| Formula | Space group | System | Functional | Remark | Substitution energy E_sub [eV] |
|---|---|---|---|---|---|
| W2SnS4Se2 | P1 | Cl substituting for S (site 4 of 4), 1 in 16 | N12 | doubtful: it includes the strain energy of another functional's geometry | -0.10 |
| MgCdZn₆O₈ | Pm, no. 6 | P(O) (site 5 of 8), 1 in 16 | r2SCAN+D3(BJ) | - | 4.86 |
| HfSbS₄ | - | F(S) (next to 2 Hf and 1 Sb) in a sheet, 1 in 24 | r2SCAN+SOC | doubtful: it includes the strain energy of another functional's geometry | -3.18 |
| calcium wolframate | C2/c, no. 15 | Co(W), 1 in 4 | DFT (PBEsol) | doubtful | 8.31 |
| In₄As₃Sb | Pmm2, no. 25 | Sn(As) (site 2 of 2), 1 in 12 | PET-OMAD-S+D3(BJ) (machine-learned potential) | - | 1.04 |
| NiAl₇ | Fm3̄m, no. 225 | Cu(Ni), 1 in 4 | DFT (PBEsol) | - | 0.58 |
| MgCd₂Sn₃O₆ | P1, no. 1 | Ga(Cd) (site 1 of 2), 1 in 4 | r2SCAN+D3(BJ) | - | 0.53 |
| In4N3P | Pm | C substituting for N (site 2 of 3), 1 in 12 | r2SCAN+D3(BJ)-ATM | - | 2.50 |